Computed values

formula, case, functional, remark, energy (enthalpy) change on going from AbC AcB to this stacking [meV per unit cell], perpendicular distance between facing atomic planes of neighbouring layers [Å]
antiparallel bilayer HfS2 with eclipsed interfacial anions (AbC CbA stacking), "at 8 GPa vertical pressure, sites listed from the bottom up, capitals for anions", LDA, not checked against measurements, 276.58, 2.830